Simulation summary

1. wurtzite aluminum nitride in P6₃mc, substitutional Co impurity at the Al site, neutral defect with 4 unpaired electrons, concentration 1 × 10²⁰ cm⁻³: HSE06 (partly with r2SCAN force constants) + T-matrix and Boltzmann transport (remark: the same calculation in r2SCAN missed its lab check; leaves out scattering by the defect's spin or reorientation) average mass-only phonon-defect scattering rate at 2 THz 0.18 ns⁻¹, average mass-only phonon-defect scattering rate at 3 THz 1.1 ns⁻¹, average mass-only phonon-defect scattering rate at 4 THz 4.9 ns⁻¹, average mass-only phonon-defect scattering rate at 6 THz 74 ns⁻¹, average mass-only phonon-defect scattering rate at 8 THz 54 ns⁻¹, average mass-only phonon-defect scattering rate at 12 THz 45 ns⁻¹
2. gaseous RuClBr3, name: tribromochlororuthenium: binary-encounter-Bethe (BEB) theory on Hartree-Fock orbitals with an ωB97M-V threshold (remark: not checked against measurements; Hartree-Fock's electronic state may differ from DFT's) electron-impact ionisation rate coefficient for Maxwellian electrons at kT = 2 eV 5.4e-16 m³/s, electron-impact ionisation rate coefficient for Maxwellian electrons at kT = 3 eV 4.3e-15 m³/s, electron-impact ionisation rate coefficient for Maxwellian electrons at kT = 5 eV 2.8e-14 m³/s, electron-impact ionisation rate coefficient for Maxwellian electrons at kT = 10 eV 1.4e-13 m³/s